{"formula": "Cd2LaRh", "sg": "Cmcm", "case": "+3% uniaxial strain along [010]", "xc": "LDA", "calculated VBM–CBM gap [eV]": 0.0}
{"formula": "Cl₆MgZn₂", "sg": "C2/m, #12", "xc": "GW (G0W0@PBE)", "calculated VBM–CBM gap [eV]": 6.6}
{"formula": "CoCu₁₀Ru", "sg": "Cm, #8", "case": "Cm atomic arrangement", "xc": "GGA-PBEsol", "calculated VBM–CBM gap [eV]": 0.0}
{"formula": "NaHgSe", "sg": "C2/m", "case": "+2% uniaxial strain along [001]", "xc": "TASK", "calculated VBM–CBM gap [eV]": 2.1}